DFT results

We ran r2SCAN meta-GGA on cubic RuAl (ruthenium monoaluminide) (P2$_1$3) and found that its electronic density of states near the Fermi level (within about 0.2 eV) is 0.718 states/eV per atom.